Calculated properties

We ran PBEsol+DMFT on Bi2Fe4O9 (space group Pbam) (remark: not the ground state) and found that its long-time d-shell moment in the paramagnet (maximum over sites) is 4.716 μ_B and its maximum instantaneous local moment of a d shell is 4.742 μ_B.